formula & symmetry & system & functional & result \\
\hline
IrCo5 & Amm2 & under an applied pressure of 6 GPa & vdW-DF & magnetic moment 1.33 μB/atom \\
Pb2CaTa3O9 & P4/mmm & (001)-plane biaxial strain: +1%, cell clamped out of plane & PBEsol & mean distance to the nearest neighbour 2.174 Å; shortest distance from O to its first shell of neighbours 1.973 Å; longest distance from O to its first shell of neighbours 2.042 Å \\